Simulation summary

| Formula | Case | Functional | Remark | Result |
|---|---|---|---|---|
| O66.67Ti33.33 glass | Ca_Ti center, mean over sites | r²SCAN | the same calculation in HSE06 failed its lab check; a learned potential made the glass | acceptor ionization energy (0/-) 1.39 eV; (-/2-) double acceptor level above the valence band 0.51 eV; (0/2-) transition level above the valence band 0.95 eV |
| Si0.7N0.3 glass (mass density 2.268 g cm⁻³) | - | r2SCAN+rVV10 | a learned potential made the glass | harmonic c_V at 500 K 0.896 J/g·K; harmonic c_V at 600 K 0.936 J/g·K |